First-principles data

K$_3$VO$_4$ (I$\bar{4}$2m) by DFT (r2SCAN) -> density 2.60 g/cm³, energy above competing phases 57 meV/atom, cohesive energy 4.64 eV/atom
CaPt$_2$Ga$_7$ (I4/mmm) by DFT (r2SCAN) -> density 8.35 g/cm³, energy above competing phases 57 meV/atom, cohesive energy 3.87 eV/atom, states at Fermi level 0.29 per eV per atom
RbSn(CO$_3$)F (Cm) by DFT (r2SCAN) -> density 3.75 g/cm³, cohesive energy 4.88 eV/atom
Rb$_2$P$_3$ (Fmmm) by DFT (r2SCAN) -> density 2.72 g/cm³, energy above competing phases -50 meV/atom, cohesive energy 2.90 eV/atom
Ta$_2$CAs (P6$_3$/mmc) by DFT (PBEsol) -> density 13.37 g/cm³, states at Fermi level 0.31 per eV per atom
K2Al2As2O7 (P63mc) by r2SCAN+rVV10 -> density 3.11 g/cm³, energy above competing phases 13 meV/atom, cohesive energy 5.07 eV/atom
Rb$_6$CdO$_4$ (P6$_3$mc) by DFT (r2SCAN) -> density 4.63 g/cm³, energy above competing phases -36 meV/atom, cohesive energy 2.72 eV/atom
LaCoBeSi$_2$ (I4mm) by DFT (r2SCAN) -> density 5.47 g/cm³, cohesive energy 4.76 eV/atom, states at Fermi level 0.557 per eV per atom
cotunnite-type BaBr$_2$ by r2SCAN+rVV10 -> density 4.90 g/cm³, energy above competing phases -834 meV/atom, cohesive energy 4.29 eV/atom [measured: density = 4.781 g/cm³ (orthorhombic, 298 K), cohesive energy = 275.8 kcal/mol]
Na$_2$Ca$_2$Rh$_3$H$_{12}$ (Fmmm) by DFT (r2SCAN) -> density 4.07 g/cm³, energy above competing phases 17 meV/atom, cohesive energy 3.20 eV/atom, states at Fermi level 0.10 per eV per atom
Li$_2$HgGeSe$_4$ (Pmn2$_1$) by DFT (r2SCAN) -> density 5.04 g/cm³, energy above competing phases -6 meV/atom, cohesive energy 2.97 eV/atom [measured: density = 5.119 g/cm³ (orthorhombic, calculated from X-ray cell)]
CrSBr (Pmmn) by DFT (r2SCAN) -> density 3.86 g/cm³, energy above competing phases -13 meV/atom, cohesive energy 3.67 eV/atom [measured: density = 4.099 g/cm³ (single crystal, 294 K, X-ray density, single-crystal X-ray diffraction)]
PdAsH (Imma) by DFT (r2SCAN) -> density 7.71 g/cm³, energy above competing phases 162 meV/atom, cohesive energy 3.18 eV/atom, states at Fermi level 0.24 per eV per atom
Mg$_7$Bi (P$\bar{6}$m2) by DFT (r2SCAN) -> density 3.37 g/cm³, energy above competing phases 67 meV/atom, cohesive energy 1.82 eV/atom, states at Fermi level 0.38 per eV per atom
CaZnAsI (P$\bar{3}$m1) by rev-vdW-DF2 -> density 4.68 g/cm³, energy above competing phases 14 meV/atom
NaCaAs (Pnma) by r2SCAN+rVV10 -> density 3.17 g/cm³, cohesive energy 3.17 eV/atom
Ti$_4$O$_2$N$_3$F$_3$ (P1) by r2SCAN+D4 -> density 4.46 g/cm³, energy above competing phases 41 meV/atom
WBeP$_2$ (R3m) by DFT (r2SCAN) -> density 7.16 g/cm³, energy above competing phases 160 meV/atom, cohesive energy 4.87 eV/atom
BaBeS$_2$ (I$\bar{4}$2d) by DFT (r2SCAN) -> density 3.97 g/cm³, energy above competing phases 133 meV/atom, cohesive energy 4.63 eV/atom
LiOs$_2$Si$_2$ (I4/mmm) by DFT (r2SCAN) -> density 9.32 g/cm³, energy above competing phases 114 meV/atom, cohesive energy 5.67 eV/atom, states at Fermi level 0.59 per eV per atom
SrMg$_5$Sn$_3$ (Amm2) by DFT (r2SCAN) -> density 4.09 g/cm³, energy above competing phases 59 meV/atom, cohesive energy 2.57 eV/atom, states at Fermi level 0.14 per eV per atom
antiperovskite Y$_3$SnC by r2SCAN+rVV10 -> density 5.71 g/cm³, energy above competing phases -38 meV/atom, cohesive energy 5.65 eV/atom, states at Fermi level 0.43 per eV per atom
CsSnI$_2$Cl (Pnma) by r2SCAN+rVV10 -> density 4.36 g/cm³, energy above competing phases 22 meV/atom, cohesive energy 2.96 eV/atom
SrGa$_2$Se$_4$ (I422) by DFT (r2SCAN) -> density 4.76 g/cm³, energy above competing phases 22 meV/atom, cohesive energy 3.73 eV/atom